Formula	Symmetry	System	Method	Result
monoclinic Mg$_{3}$ZnSeTe$_{3}$	Cm, No. 8	+1.5% biaxial strain in the (100) plane	PBEsol	strain energy 3.017 meV per atom; ⟨σ$_{∥}$⟩ (tension positive) 1.054 GPa
MgInAlO4	R3m	+2% uniaxial strain along [0001]	MACE-MPA-0 (machine-learned potential)	strain energy 2.797 meV per atom; stress along the uniaxial loading direction (positive for tension) 3.891 GPa